## gas-phase ion-pair formation e⁻ + SiCl3(OSiMe3) → SiCl2(OSiMe3)⁺ + Cl⁻ + e⁻
ωB97M-V//ωB97X-D3(BJ) results
remark: not checked against measurements
thermochemical onset at 0 K: 8.17 eV

## the gas-phase dissociative electron attachment e⁻ + Se(OH)(OEt) → Se(OH)⁻ + OEt
ωB97M-V//ωB97X-D3(BJ) results
remark: not checked against measurements; a structure keeps a stray imaginary mode
thermochemical onset at 0 K: 0.64 eV

## formation of the NBr₂⁺/Br⁻ ion pair in electron collisions with free NBr₃ molecules
CCSD(T)//ωB97X-D3(BJ) results
remark: not checked against measurements
thermochemical onset at 0 K: 7.44 eV

## electron-impact fragmentation of ZnCl₂(PH₃) gas into the anion ZnCl₂⁻ and the cation PH₃⁺
CCSD(T)//ωB97X-D3(BJ) results
remark: not checked against measurements
thermochemical onset at 0 K: 9.18 eV

## gas-phase ion-pair formation e⁻ + FeCp(NH2) → FeCp⁺ + NH2⁻ + e⁻
B2GP-PLYP-D3(BJ)//ωB97X-D3(BJ) results
remark: not checked against measurements
thermochemical onset at 0 K: 9.62 eV

## gas-phase dissociative electron attachment e⁻ + MeOH → CH2OH⁻ + H, parent molecule: methanol
ωB97M-V//ωB97X-D3(BJ) results
remark: not checked against measurements
thermochemical onset at 0 K: 4.26 eV

## the gas-phase dissociative ionization e⁻ + Co(CO)2(NO)(OH2) → Co(CO)(NO)(OH2)⁺ + CO + 2 e⁻
ωB97M-V//ωB97X-D3(BJ) results
remark: not checked against measurements; far from the other functionals; spin-contaminated
thermochemical onset at 0 K: 7.58 eV

## gas-phase dissociative ionization e⁻ + BMeCl → BCl⁺ + CH3 + 2 e⁻
r2SCAN-D4//ωB97X-D3(BJ) results
remark: not checked against measurements
thermochemical onset at 0 K: 12.54 eV

## EI fragmentation of gaseous Zn(O₂CH) to Zn⁺ (Zn(O₂CH) + e⁻ → Zn⁺ + O₂CH + 2e⁻)
PBE0-D3(BJ)//ωB97X-D3(BJ) results
remark: not checked against measurements
thermochemical onset at 0 K: 11.39 eV

## gas-phase dissociative electron attachment e⁻ + Ge(OH)(dmap) → Ge(dmap) + OH⁻, dmap: 1-dimethylamino-2-propoxo
r2SCAN-D4//ωB97X-D3(BJ) results
remark: not checked against measurements
thermochemical onset at 0 K: 2.67 eV

## the gas-phase dissociative ionization e⁻ + ZnCl(hmds) → ZnCl⁺ + hmds + 2 e⁻, hmds: bis(trimethylsilyl)amido
ωB97M-V//ωB97X-D3(BJ) results
remark: not checked against measurements
thermochemical onset at 0 K: 12.81 eV

## gas-phase dissociative electron attachment e⁻ + GeMe2(NH2) → GeMe2⁻ + NH2
r2SCAN-D4//ωB97X-D3(BJ) results
remark: not checked against measurements
thermochemical onset at 0 K: 1.90 eV

## the gas-phase dissociative ionization e⁻ + ZrCpBr → ZrBr⁺ + Cp + 2 e⁻
PBE0-D3(BJ)//ωB97X-D3(BJ) results
remark: not checked against measurements
thermochemical onset at 0 K: 11.50 eV

## process WOBr₄(g) + e⁻ → WBr₄(g) + O⁺(g) + 2e⁻
r2SCAN-D4//ωB97X-D3(BJ) results
remark: not checked against measurements
thermochemical onset at 0 K: 19.85 eV

## gas-phase dissociative electron attachment e⁻ + nBuNH2 → nBu⁻ + NH2, parent molecule: butylamine
B2GP-PLYP-D3(BJ)//ωB97X-D3(BJ) results
remark: not checked against measurements
thermochemical onset at 0 K: 3.62 eV

## dissociative electron attachment to gas-phase WCl₄(OH) yielding WCl₃(OH)⁻ + Cl
B2GP-PLYP-D3(BJ)//ωB97X-D3(BJ) results
remark: not checked against measurements
thermochemical onset at 0 K: 1.31 eV

## gas-phase dissociative electron attachment e⁻ + Ta(OEt) → Ta + OEt⁻
B2GP-PLYP-D3(BJ)//ωB97X-D3(BJ) results
remark: not checked against measurements; includes a large, rough spin-orbit shift; spin-contaminated; an atom's spin-orbit lowering may be too small
thermochemical onset at 0 K: 2.77 eV

## dissociative electron attachment to gas-phase GeOI₂ yielding GeOI⁻ + I
PBE0-D3(BJ)//ωB97X-D3(BJ) results
remark: not checked against measurements
thermochemical onset at 0 K: -1.33 eV

## the gas-phase dissociative electron attachment e⁻ + MoH2 → MoH⁻ + H
CCSD(T)//ωB97X-D3(BJ) results
remark: not checked against measurements; a ground state's spin is unsure; spin-contaminated
thermochemical onset at 0 K: 1.81 eV

## gas-phase ion-pair formation e⁻ + SiCl2(SMe2) → SiCl2⁻ + Me2S⁺ + e⁻
B2GP-PLYP-D3(BJ)//ωB97X-D3(BJ) results
remark: not checked against measurements
thermochemical onset at 0 K: 8.14 eV

## gas-phase dissociative ionization e⁻ + Al(NEt2)3 → Al(NEt2)2⁺ + NEt2 + 2 e⁻
B2GP-PLYP-D3(BJ)//ωB97X-D3(BJ) results
remark: not checked against measurements
thermochemical onset at 0 K: 9.46 eV

## gas-phase dissociative electron attachment e⁻ + PMe2(SMe) → PMe(SMe)⁻ + CH3
PBE0-D3(BJ)//ωB97X-D3(BJ) results
remark: not checked against measurements
thermochemical onset at 0 K: 1.82 eV

## the gas-phase dissociative electron attachment e⁻ + SnH2(NH2) → SnH2⁻ + NH2
r2SCAN-D4//ωB97X-D3(BJ) results
remark: not checked against measurements
thermochemical onset at 0 K: 0.80 eV

## the gas-phase dissociative electron attachment e⁻ + WSCl → WS + Cl⁻
r2SCAN-D4//ωB97X-D3(BJ) results
remark: not checked against measurements; a ground state's spin is unsure
thermochemical onset at 0 K: 1.60 eV

## electron-attachment-induced cleavage of vapor-phase BH(CO) into neutral B(CO) and the atomic hydrogen anion
B2GP-PLYP-D3(BJ)//ωB97X-D3(BJ) results
remark: not checked against measurements
thermochemical onset at 0 K: 3.89 eV

## gas-phase dissociative electron attachment e⁻ + InH2(SiMe3) → InH(SiMe3) + H⁻
PBE0-D3(BJ)//ωB97X-D3(BJ) results
remark: not checked against measurements
thermochemical onset at 0 K: 2.24 eV

## formation of the ReOF⁺/O⁻ ion pair in electron collisions with free ReO₂F molecules
PBE0-D3(BJ)//ωB97X-D3(BJ) results
remark: not checked against measurements
thermochemical onset at 0 K: 14.46 eV

## the gas-phase ion-pair formation e⁻ + Nb(NtBu)H → NbH⁻ + NtBu⁺ (rearranged) + e⁻
r2SCAN-D4//ωB97X-D3(BJ) results
remark: not checked against measurements; a ground state's spin is unsure
thermochemical onset at 0 K: 10.62 eV

## dissociative electron attachment to gas-phase TaI₃ yielding TaI₂⁻ + I
B2GP-PLYP-D3(BJ)//ωB97X-D3(BJ) results
remark: not checked against measurements; includes a large, rough spin-orbit shift; a ground state's spin is unsure
thermochemical onset at 0 K: 1.66 eV

## the gas-phase dissociative ionization e⁻ + Ni(MeCp)F → Ni(MeCp) + F⁺ + 2 e⁻
B2GP-PLYP-D3(BJ)//ωB97X-D3(BJ) results
remark: not checked against measurements
thermochemical onset at 0 K: 22.06 eV

## gas-phase dissociative ionization e⁻ + EtC≡CEt → CH3CH2CCCH2 + CH3⁺ + 2 e⁻, parent molecule: 3-hexyne
ωB97M-V//ωB97X-D3(BJ) results
thermochemical onset at 0 K: 13.00 eV

## electron-attachment-induced cleavage of vapor-phase GeHI₃ into neutral GeHI₂ and the atomic iodine anion
PBE0-D3(BJ)//ωB97X-D3(BJ) results
remark: not checked against measurements
thermochemical onset at 0 K: -0.44 eV